DFT results

crystal  system  method  remark  quadrupole coupling C_Q of ¹⁷O [MHz]
melt-quenched amorphous InGaZnO₄ (quench rate 270 K/ps)  O atom (bonded to 1 In, 1 Ga and 1 Zn; 2.66 Å from the defect) at an O vacancy (charge 0; the missing O was bonded to 2 In and 2 Zn; nearest metals Zn at 1.7 Å, In at 1.9 Å, In at 2.1 Å, Zn at 2.6 Å and Zn at 3.2 Å)  LAK on r²SCAN geometries  such values missed their lab check; a learned potential made the glass  4.84